First-principles data

Calculations on CoCrO₃(PO₄) in P2₁ with r2SCAN+U yield a crystallographic density D_x of 3.06 g/cc and an E_hull (compound itself excluded from the hull) of 58 meV/atom.
With DFT-r2SCAN, we obtain for LiAl₂SbO₆ in R3 a crystallographic density D_x of 4.90 g/cc and a cohesive energy of the solid of 5.38 eV/atom.